First-principles data

Formula; Space group; System; Functional; Volume per atom [Å3/atom]
As2SSe2; R-3m, no. 166; (0001) biaxial strain, ε = -1.5%; CHGNet 0.3.0+D3(BJ) (machine-learned potential); 21
intermetallic Ti2RuRh; Fm-3m, no. 225; -; LDA; 14
TiW2Al2; P4/mbm; -; PBEsol; 15
lutetium silver oxide LuAgO2; P6_3/mmc, no. 194; -; HSE06; 16
ordered Ga0.25Al0.75P0.25As0.75; Amm2, no. 38; (001) biaxial strain, ε = +3%; PBEsol+D3(BJ); 22
AlRbPH; P6_3mc, no. 186; -; PET-OMat-S (machine-learned potential); 22
CaY2P; R-3m; -; PBEsol; 31
intermetallic PdIn3Zn4; P4/mmm, no. 123; -; WC; 18
Rb3BrI2; P-3m1, no. 164; -; BLYP; 52
intermetallic NiAgIn4; P4/mmm, no. 123; -; PBEsol; 21
iridium palladium oxide IrPdO2; R-3m, no. 166; -; HSE06; 12
VGaF3; Pm-3m; -; PBEsol; 13